L12 NbIr$_{3}$, Al dopant on a Nb site, 1 in 8 / HSE / density of states N(E) averaged over approximately E$_{F}$ ± 0.4 eV: 0.276 states/eV per atom
triclinic MoV$_{3}$S$_{8}$ (P1), As dopant on a S site (site 5 of 8), 1 in 16 / optPBE-vdW / density of states N(E) averaged over approximately E$_{F}$ ± 0.4 eV: 0.576 states/eV per atom / DOS spin polarization near E$_{F}$: 0.51 % / total magnetization of the cell: 3.6 μ_B / largest atomic spin magnetic moment: 0.898 μ_B
rhombohedral Ti$_{5}$C$_{3}$P$_{2}$ (R$\bar{3}$m), neutral missing Ti atom (site 1 of 3), 40-atom cell / HSE / density of states N(E) averaged over approximately E$_{F}$ ± 0.4 eV: 0.307 states/eV per atom
tetragonal La$_{5}$Ag$_{2}$Sb (I4/mcm), neutral missing Ag atom, 32-atom cell / HSE / density of states N(E) averaged over approximately E$_{F}$ ± 0.4 eV: 0.947 states/eV per atom